DFT results

Mg<sub>2</sub>O<sub>9</sub>Ta<sub>2</sub>Zn<sub>2</sub> (P3c1, #158) | r2SCAN+rVV10 | calculated band gap 4.18 eV
HgBe3Te4 (I-42m) | DFT-HSE06 | calculated band gap 1.94 eV
Li<sub>4</sub>MoO<sub>5</sub> (Cc, #9) | DFT-HSE06 | calculated band gap 3.89 eV
As<sub>5</sub>Ge<sub>5</sub>KP<sub>2</sub> (Pmc2<sub>1</sub>, #26) | DFT-HSE06 | calculated band gap 1.91 eV